Calculated properties

PBEsol on HSE06 geometries gives an O vacancy with added 2 H (charge +2; 1.3 Å into the amorphous SiO2 from the interface at the Si face (0001) of 4H-SiC; nearest its centre are Si at 1.4 Å, H at 1.6 Å and O at 1.7 Å) in a stack of nitrided SiO$_2$ film on the polar 4H-SiC surfaces (remark: atoms' shifts narrowly missed their lab check; one small model of the interface) a defect-induced initial-state C 1s core-level shift for one atom 3.1 Å from the defect center of 0.88 eV, a defect-induced initial-state C 1s core-level shift for one atom 3.2 Å from the defect center of 0.77 eV, a defect-induced initial-state N 1s core-level shift for one atom 3.4 Å from the defect center of 0.76 eV, a defect-induced initial-state Si 2p core-level shift for one atom 3.4 Å from the defect center of 0.40 eV, a defect-induced initial-state O 1s core-level shift for one atom 3.7 Å from the defect center of 0.61 eV and a defect-induced initial-state C 1s core-level shift for one atom 4.1 Å from the defect center of 2.02 eV.